Simulation summary

hexagonal beryllium nitride was studied in AFQMC on cohesion (with the RPA's size correction), where its cohesive energy by AFQMC equals 5.25 eV per atom and its share of the cohesive energy that comes from correlation equals 30 %. NaBaBO3 (C2/m) was studied in AFQMC on cohesion (with the RPA's size correction), where its cohesive energy by AFQMC equals 5.642 eV per atom and its share of the cohesive energy that comes from correlation equals 30 %. When Li2Te (Fm-3m) is measured, the cohesive energy is 2.97 eV per atom (heats of formation). Within AFQMC on cohesion (with the RPA's size correction), antifluorite lithium telluride is found to have a cohesive energy by AFQMC of 3.112 eV per atom and a share of the cohesive energy that comes from correlation of 32 %. SrAgTeF (No. 129) was studied in AFQMC on cohesion (with the RPA's size correction), where its cohesive energy by AFQMC equals 4.053 eV per atom and its share of the cohesive energy that comes from correlation equals 34 %. Sr3CaCl4F4 (P4mm) was studied in AFQMC on cohesion (with the RPA's size correction), where its cohesive energy by AFQMC equals 4.88 eV per atom and its share of the cohesive energy that comes from correlation equals 23 %. Measurements on SiS2 (Ibam) find a cohesive energy of 4.21 eV per atom (heats of formation). Within AFQMC on cohesion (with the RPA's size correction), tetragonal silicon disulfide is found to have a cohesive energy by AFQMC of 4.364 eV per atom and a share of the cohesive energy that comes from correlation of 40 %. As measured, K2O (Fm-3m) has a cohesive energy of 189.2 kcal/mol (antifluorite). Within AFQMC on cohesion (with the RPA's size correction), antifluorite K2O (Fm-3m) is found to have a cohesive energy by AFQMC of 2.66 eV per atom and a share of the cohesive energy that comes from correlation of 57 %. Within AFQMC on cohesion (with the RPA's size correction), Li$_2$MgGeO$_4$ (lithium magnesium germanate) (No. 31) is found to have a cohesive energy by AFQMC of 4.903 eV per atom and a share of the cohesive energy that comes from correlation of 34 %. Within AFQMC on cohesion (with the RPA's size correction), BeZnSi2P4 (I-42m) is found to have a cohesive energy by AFQMC of 3.97 eV per atom and a share of the cohesive energy that comes from correlation of 44 %. Within AFQMC on cohesion (with the RPA's size correction), Ga2GeS (I-42d) is found to have a cohesive energy by AFQMC of 3.61 eV per atom and a share of the cohesive energy that comes from correlation of 44 %. Within AFQMC on cohesion (with the RPA's size correction), CsSc(SeO$_4$)$_2$ (No. 147) is found to have a cohesive energy by AFQMC of 4.36 eV per atom and a share of the cohesive energy that comes from correlation of 49 %. NaBC (No. 194) was studied in AFQMC on cohesion (with the RPA's size correction), where its cohesive energy by AFQMC equals 4.96 eV per atom and its share of the cohesive energy that comes from correlation equals 30 %. BeMoO4 (I-4) was studied in AFQMC on cohesion (with the RPA's size correction), where its cohesive energy by AFQMC equals 5.73 eV per atom and its share of the cohesive energy that comes from correlation equals 45.9 %. Within AFQMC on cohesion (with the RPA's size correction), CuAl$_3$P$_2$Se$_2$ (No. 115) is found to have a cohesive energy by AFQMC of 4.11 eV per atom and a share of the cohesive energy that comes from correlation of 39 %. LiCa$_4$B$_3$N$_6$ (No. 229) was studied in AFQMC on cohesion (with the RPA's size correction), where its cohesive energy by AFQMC equals 5.32 eV per atom and its share of the cohesive energy that comes from correlation equals 34 %. Within AFQMC on cohesion (with the RPA's size correction), Mg$_3$ZnS$_4$ (No. 215) is found to have a cohesive energy by AFQMC of 3.778 eV per atom and a share of the cohesive energy that comes from correlation of 29 %. tetragonal lithium indium oxide was studied in AFQMC on cohesion (with the RPA's size correction), where its cohesive energy by AFQMC equals 4.42 eV per atom and its share of the cohesive energy that comes from correlation equals 41 %. Within AFQMC on cohesion (with the RPA's size correction), CaAs$_2$O$_6$ (No. 162) is found to have a cohesive energy by AFQMC of 4.72 eV per atom and a share of the cohesive energy that comes from correlation of 50 %. When AlF3 (R-3c) is measured, the cohesive energy is 2067.5 kJ/mol (298 K, enthalpy of atomisation at 298.15 K). Within AFQMC on cohesion (with the RPA's size correction), alpha-aluminum trifluoride (No. 167) is found to have a cohesive energy by AFQMC of 5.43 eV per atom and a share of the cohesive energy that comes from correlation of 23.5 %. SnGeS$_4$ (No. 82) was studied in AFQMC on cohesion (with the RPA's size correction), where its cohesive energy by AFQMC equals 3.67 eV per atom and its share of the cohesive energy that comes from correlation equals 46.8 %. Within AFQMC on cohesion (with the RPA's size correction), stannite silver zinc tin sulfide is found to have a cohesive energy by AFQMC of 3.32 eV per atom and a share of the cohesive energy that comes from correlation of 46 %. Within AFQMC on cohesion (with the RPA's size correction), Ag$_2$InBSe$_4$ (No. 82) is found to have a cohesive energy by AFQMC of 3.431 eV per atom and a share of the cohesive energy that comes from correlation of 46 %. Within AFQMC on cohesion (with the RPA's size correction), ilmenite AgSbO3 (R-3) is found to have a cohesive energy by AFQMC of 3.90 eV per atom and a share of the cohesive energy that comes from correlation of 55.6 %. chalcopyrite MgSiAs2 (I-42d) was studied in AFQMC on cohesion (with the RPA's size correction), where its cohesive energy by AFQMC equals 3.46 eV per atom and its share of the cohesive energy that comes from correlation equals 45.7 %. chalcopyrite MgSnAs$_2$ was studied in AFQMC on cohesion (with the RPA's size correction), where its cohesive energy by AFQMC equals 3.127 eV per atom and its share of the cohesive energy that comes from correlation equals 49 %. Within AFQMC on cohesion (with the RPA's size correction), YP5 (P21/m) is found to have a cohesive energy by AFQMC of 4.31 eV per atom and a share of the cohesive energy that comes from correlation of 50 %. Within AFQMC on cohesion (with the RPA's size correction), calcite-type scandium borate is found to have a cohesive energy by AFQMC of 6.971 eV per atom and a share of the cohesive energy that comes from correlation of 27 %. Within AFQMC on cohesion (with the RPA's size correction), tetragonal Ge1 Li2 S4 Zn1 (I-42m, #121) is found to have a cohesive energy by AFQMC of 3.65 eV per atom and a share of the cohesive energy that comes from correlation of 36 %. Within AFQMC on cohesion (with the RPA's size correction), Li$_2$Cd$_2$O$_3$ (No. 166) is found to have a cohesive energy by AFQMC of 3.55 eV per atom and a share of the cohesive energy that comes from correlation of 44 %. Within AFQMC on cohesion (with the RPA's size correction), ilmenite-type ZnGeO3 (R-3) is found to have a cohesive energy by AFQMC of 4.55 eV per atom and a share of the cohesive energy that comes from correlation of 43 %. SiSe (silicon monoselenide) (No. 62) was studied in AFQMC on cohesion (with the RPA's size correction), where its cohesive energy by AFQMC equals 3.687 eV per atom and its share of the cohesive energy that comes from correlation equals 55 %. orthorhombic magnesium tin nitride was studied in AFQMC on cohesion (with the RPA's size correction), where its cohesive energy by AFQMC equals 4.20 eV per atom and its share of the cohesive energy that comes from correlation equals 50.3 %.